DFT results

Formula, Symmetry, Case, Functional, Strain-induced change in total energy [meV per atom], Half-trace of the in-plane stress tensor (compression negative) [GPa]
NbGeC2, P3m1, +1% biaxial strain in the (0001) plane, MACE-MPA-0 (machine-learned potential), 2.331, 2.772